Crystal & Symmetry & Functional & Remark & Result \\
\hline
Eu$_{2}$SiO$_{4}$ (europium orthosilicate) & Pnma, no. 62 & r²SCAN & - & first-order pressure coefficient of the electronic gap 25.8 meV/GPa; computed volume deformation potential of the band gap a$_{V}$ -2.27 eV; computed direct band gap deformation potential ∂E$_{g}$,dir/∂ln V -2.27 eV; slope of ln(magnetic moment) vs. ln(volume) 0.01; bulk modulus 88.1 GPa \\
Ir$_{5}$AgS$_{8}$ & F-43m, no. 216 & HSE06 & - & highest Ir on-site moment magnitude within atom-centered spheres 0.96 μ_B \\
VPuKCl$_{6}$ & P-31c, no. 163 & r2SCAN+U+rVV10 & - & on-site magnetic moment m_Pu 4.73 μ_B; on-site magnetic moment m_V 2.49 μ_B \\
SnPtDy & P-62m, no. 189 & r²SCAN & - & Fermi-level density of states g(E$_{F}$) in the presence of SOC 0.29 per eV per atom \\
alpha-PbSnF4 & P4/nmm & r2SCAN+rVV10 & - & average Bader charge of Pb 1.64 e; average Bader charge of Sn 1.56 e; average Bader charge of F -0.80 e \\
TiZr$_{4}$Mg$_{2}$ & Cmmm, no. 65 & r²SCAN & - & Drude plasma frequency 2.70 eV; square root of the mean-square Fermi velocity 2.74 ×10⁵ m/s; resistivity–mean free path product (ρλ) 21.0 ×10⁻¹⁶ Ω m²; lowest plasma frequency ω$_{p}$ 2.02 eV; maximum plasma frequency 3.00 eV; ρλ along the most favorable axis 16.7 ×10⁻¹⁶ Ω m² \\
CdSrP$_{4}$O$_{12}$ & P2$_{1}$/c, no. 14 & r²SCAN & - & C46 6.7 GPa \\
K3Ca2PdO6 & C2/m & r²SCAN & - & worst-axis ρ$_{0λ}$ 72.7 ×10⁻¹⁶ Ω m²; current spin polarisation P -100 % \\
PtGeTe & Pmn2$_{1}$, no. 31 & r²SCAN & - & ħω_p (intraband, unscreened) 2.13 eV; lowest principal unscreened plasma frequency 1.78 eV; first (lowest) plasmon energy 19.00 eV; onset of interband transitions 0.50 eV; α$_{s}$ (opaque sample) 49 %; visible light transmittance of a 10 nm film 17 % \\
Zn$_{3}$Pt$_{2}$PdZr$_{3}$ & P-62m, no. 189 & r²SCAN & - & elastic shear modulus 47.2 GPa; Young's modulus E 128 GPa; Poisson's coefficient ν 0.36; density 10.3 g/cm3; bulk modulus 151 GPa; universal elastic anisotropy index 0.99 \\
NpSrTl$_{2}$F$_{8}$ & Pmmm, no. 47 & r²SCAN & - & saturation magnetization 0.16 T \\
K2CuSbCl6 & P1 & r2SCAN+rVV10 & - & average Bader charge of K 0.87 e; average Bader charge of Cu 0.67 e; average Bader charge of Sb 1.65 e; average Bader charge of Cl -0.68 e \\
BiYSr$_{2}$O$_{6}$ & Fm-3m, no. 225 & r²SCAN & - & average Bader charge of Sr 1.66 e; average Bader charge of Y 2.21 e; average Bader charge of Bi 2.67 e; average Bader charge of O -1.37 e \\
C$_{12}$H$_{14}$BiBr$_{5}$N$_{2}$ & P2$_{1}$, no. 4 & r2SCAN+rVV10 & - & average Bader charge of N -1.35 e; average Bader charge of H 0.12 e; average Bader charge of Bi 1.54 e; average Bader charge of C 0.22 e; average Bader charge of Br -0.63 e \\
Cr$_{3}$MoHf$_{2}$ & R-3m, no. 166 & r²SCAN & - & Fermi-level density of states 0.56 per eV per atom \\
Ga$_{4}$ZnAg$_{5}$ & C2/m, no. 12 & r²SCAN & - & formation energy 0.07 eV per atom \\
UMoO5 & C2/c, No. 15 & r2SCAN+U & - & effective electron mass in the c direction 1.2 m₀; electron effective mass along the b axis 6.3 m₀; conduction-band effective mass along the bc-plane normal 30 m₀ \\
Cd$_{4}$CsAs$_{3}$ & P4/mmm, no. 123 & r2SCAN+rVV10 shifted to the HSE06 gap & - & computed absorption onset relative to the band gap 0.08 eV; direct absorption onset at α = 10 μm⁻¹ 1.79 eV; 589 nm absorption coefficient due to k-conserving transitions 15 per μm; theoretical maximum power conversion efficiency of a 0.5 μm thick solar cell from direct absorption 25.5 % \\
Ni$_{6}$Mg$_{2}$BC & Fm-3m, no. 225 & r²SCAN & - & volume per atom 11.0 Å³/atom \\
CuRhNi$_{2}$ & I4/mmm, no. 139 & r²SCAN & - & volume per atom 11.7 Å³/atom \\
Cu$_{2}$(SeO$_{3}$)$_{2}$·H$_{2}$O & P2$_{1}$/c, no. 14 & r²SCAN & - & first-order pressure coefficient of the electronic gap 21.9 meV/GPa; computed volume deformation potential of the band gap a$_{V}$ -0.89 eV; computed direct band gap deformation potential ∂E$_{g}$,dir/∂ln V -0.90 eV; slope of ln(magnetic moment) vs. ln(volume) 0.01; bulk modulus 40.5 GPa \\
Cu$_{11}$NiY & C2/m, no. 12 & r²SCAN & - & C11 223 GPa; C12 103 GPa; C13 102 GPa; C22 198 GPa; C23 128 GPa; C33 197 GPa \\
CoGeOSe & Pca2$_{1}$, no. 29 & HSE06 & - & computed band gap 1.96 eV \\
Al$_{3}$ZnMg & P2$_{1}$/m, no. 11 & r²SCAN & - & Drude plasma frequency 7.12 eV; square root of the mean-square Fermi velocity 9.80 ×10⁵ m/s; resistivity–mean free path product (ρλ) 10.2 ×10⁻¹⁶ Ω m²; lowest plasma frequency ω$_{p}$ 6.53 eV; maximum plasma frequency 7.46 eV; ρλ along the most favorable axis 9.34 ×10⁻¹⁶ Ω m² \\
MgPoB$_{2}$O$_{6}$ & R-3, no. 148 & r²SCAN & - & formation energy -2.25 eV per atom \\
Ga$_{3}$Cu$_{2}$Sc & Immm, no. 71 & r²SCAN & - & per-atom electron population of the occupied Sc(3d) states 1.9; occupied Sc 3d band center relative to the Fermi level -2.17 eV; per-atom electron population of the occupied Cu(3d) states 9.7; occupied Cu 3d band center relative to the Fermi level -3.68 eV; per-atom electron population of the occupied Ga(4s) states 1.2; occupied Ga 4s band center relative to the Fermi level -6.65 eV \\
Ga$_{4}$CuY$_{5}$ & P4/mmm, no. 123 & r²SCAN & metallic, and in good metals electrons carry most of the heat & ratio of bulk to shear moduli (K/G) 2.08; longitudinal acoustic velocity 4.47 km s⁻¹; shear sound velocity 2.42 km s⁻¹; v$_{m}$ 2.70 km s⁻¹; Debye temp. 285 K; lower limit of lattice thermal conductivity 0.65 W m-1 K-1 \\
Ti5Zn2C3 & R-3m & r²SCAN & - & electric field gradient V$_{zz}$ at Zn -10.6 ×10²¹ V/m²; asymmetry parameter of the electric field gradient at Zn 0.00; size of the Zn NMR quadrupolar coupling C$_{Q}$ 31.2 MHz; highest NQR transition frequency for Zn 9.36 MHz \\
CaSn2F6 & P-1 & r2SCAN+rVV10 & - & effective hole mass for density of states calculations 3.8 m₀; VB effective density of states at 300 K 1.8e+20 per cm³; energy separation between the two highest valence bands 0.55 eV \\
GdPoCl & P4/nmm, no. 129 & r2SCAN+rVV10 & - & total magnetic moment per atom 0.00 μB per atom \\
PdV$_{2}$Ti & Ama2, no. 40 & r²SCAN & - & formation energy -0.23 eV per atom \\
NiLa$_{4}$S$_{7}$ & C2/m, no. 12 & r²SCAN & - & C44 42.5 GPa; C55 22.5 GPa; C66 23.8 GPa; C15 19.3 GPa; C25 -4.7 GPa; C35 -7.1 GPa \\